Computed values

* B2 Os2 Pr1 (space group Fddd): GGA-PBE (remark: 4f moments left out) magnetic moment 0.00 μB/atom
* Cu1 K2 S4 Ta1 (space group C2): an optimally tuned hybrid with spin-orbit coupling theoretical band gap 4.03 eV
* B2 C2 Ti2 W1 (space group P-6m2): r²SCAN+rVV10 theoretical band gap 0.00 eV
* Ni2 Si1 Y1 (space group P6_3/mmc): r²SCAN formation energy -0.71 eV/atom
* cesium hexafluorotitanate (space group Fm-3m): r²SCAN theoretical band gap 5.68 eV
* beta-tellurium trioxide: r²SCANh magnetic moment 0.00 μB/atom
* samarium orthoferrite (space group R3c): a switching path (energies and Berry phases in r²SCAN) ideal switching field 1.4 MV/cm
* Mn2Co2N (space group P4/mmm): r²SCAN largest atomic moment 3.94 μB, magnetisation 2.17 T, size of the spin polarisation at Fermi level 53 %, lead of parallel spins over the best other order 13 meV per magnetic atom
* Ag1 Hg1 Te2 Tl1 (space group Cmc2_1): an optimally tuned hybrid with spin-orbit coupling theoretical band gap 1.26 eV
* Co2 Fe1 Ir5 (space group C2/m): r²SCAN energy above competing phases 43 meV/atom, states at Fermi level 0.89 per eV per atom
* Mg2 Pt3 Ta1 (space group P4/mmm): r²SCAN bulk modulus 161 GPa
* Cl5 Gd1 Na2 (space group Pnma): r²SCAN+rVV10 volume 23.0 Å³/atom
* Ra(PF6)2 (space group C2): r²SCAN+rVV10 magnetic moment 0.00 μB/atom
* Rb2Pt (space group Fm-3m): HSE theoretical least direct gap 2.36 eV
* iron(II) phosphite (space group Cmc2_1): r²SCAN+U largest atomic moment 3.50 μB, magnetisation 0.00 T, lead of parallel spins over the best other order -2 meV per magnetic atom
* Fe3 Li3 Mn2 O8 (space group Pc): r²SCAN formation energy -1.93 eV/atom
* SrGeB2Se6 (space group P1): HSEsol volume 21.9 Å³/atom
* cesium tellurite (space group P-3): r²SCANh volume 26.5 Å³/atom
* orthorhombic cesium strontium chloride (space group Pnma): GGA-PBE magnetic moment 0.00 μB/atom
* Ce1 Ge3 Ni5 (space group Cmcm): r²SCAN volume 14.7 Å³/atom
* Au1 F6 Na1 (space group P4_2/mcm), spin-paired calculation: GGA-PBE formation energy -1.45 eV/atom
* Pb3 Se4 Sr1 (space group Pm-3m): HSE theoretical least direct gap 0.84 eV
* NiRhF7 (space group P-1): r²SCAN+U theoretical band gap 0.25 eV
* Ga1 Mn2 Ru1 (space group F-43m): r²SCAN formation energy -0.29 eV/atom